Simulation summary

r2SCAN+rVV10 gives the reaction SiH2CH3* → SiH2* + CH3* (decomposition of an adsorbed fragment; the group's CH3 moves to a surface Si atom that is bonded to its site, and its Si atom bonds to a surface Si atom that is bonded to its site) at neighbouring atoms of two dimers in one row (Si-SiH2CH3 and Si-H) on (001)-(2×1) surface of Si, clean away from the reaction site (2.36 nm² slab cell) (remark: a bare dimer is flat rather than buckled in some state) a d(C–Si) at the TS (bond formed) of 2.06 angstrom, a d(Si–Si) at the TS (bond formed) of 2.62 angstrom, a TS bond length of the Si–C bond that is cleaved of 2.27 angstrom and a lower bound on the TS imaginary frequency of 172 cm^-1.
r2SCAN+rVV10 predicts that the ligand transfer F* + Al(CH3)3 → CH3* + AlF(CH3)2, which hands CH3 to a top Si atom (originally bonded to 3 O and 1 F) on non-crystalline SiO2 with 4.1 F atoms per square nanometre (lateral cell area of 1.45 nm²) (remark: one patch of a glass that a learned potential made) has a C-Si separation at the saddle point (bond formed in the reaction) of 2.16 angstrom, an Al-F separation at the saddle point (bond formed in the reaction) of 1.84 angstrom, an Al-C separation at the saddle point (bond broken in the reaction) of 2.13 angstrom, a F-Si separation at the saddle point (bond broken in the reaction) of 1.73 angstrom and a lower bound on the magnitude of the transition-state imaginary frequency of 56 cm^-1.